Computed values

Q: What does PET-OMat-S (machine-learned potential) give for PtCoPb2O6 [R-3, No. 148]?
A: The lowest optical phonon at the zone centre (negative if imaginary) is -43.16 cm⁻¹.

Q: What does GGA-PBEsol give for CeAuOS [Cmme]?
A: The longest distance from Au to its first shell of neighbours is 2.415 Å.

Task: estimate the GGA-PBEsol result for HgAg4As2 [R-3m].
Answer: volume 18.2 Å³/atom

Q: What does MS-B86bl give for Ta2Nb5 [I4/mmm, No. 139]?
A: The computed band gap is 0.00 eV.

Task: estimate the GGA-PBEsol result for Na4TiVF10 [C2/m, No. 12].
Answer: magnetic moment 0.19 μB/atom

Q: What does GGA-PBEsol give for Co3AsO8 [R-3m, No. 166] (at p = 20 GPa)?
A: The reflectance at 589 nm is 30.67 %, the refractive index at 589 nm is 3.235, the extinction coefficient at 589 nm is 0.854, the refractive index at 193 nm is 1.078 and the extinction coefficient at 193 nm is 1.479.

Q: What does RS-DDH give for C6H14Cl2N2O2Zn [P-1] (at 6 GPa)?
A: The computed smallest direct gap is 6.946 eV.

Q: What does r²SCAN give for Ir2Ni2Ge3Si [Pm, No. 6]?
A: The mean distance from the Ir site to its 12 nearest neighbours is 2.788 Å.

Q: What does DFT-LDA give for In4B3As7 [R3m, No. 160] (remark: doubtful: it includes the strain energy of another functional's geometry)?
A: The formation energy is 0.22 eV/atom.

Task: estimate the optB88-vdW result for BaBiF6 [R-3m, No. 166].
Answer: density of states within about 0.2 eV of the Fermi level 0.418 states/eV per atom

Task: estimate the EAM (force field) result for Co3Ni4Pd [P2/m, No. 10].
Answer: lowest optical phonon at the zone centre (negative if imaginary) 118.3 cm⁻¹

Task: estimate the DFT-LDA result for Zn3Hg2S4Se [I-4m2].
Answer: electron effective mass 0.07 m_e